| compound | space group | theory | density [g/cm³] | mean distance to the nearest neighbour [Å] | lattice constant a [Å] | lattice constant b [Å] | lattice constant c [Å] | β of the conventional cell [°] |
|---|---|---|---|---|---|---|---|---|
| Hf3S2Se10Sn3 | Cm | r2SCAN+D3(BJ) | 6.313 | 2.619 | 13.90 | 11.26 | 6.594 | 117.1 |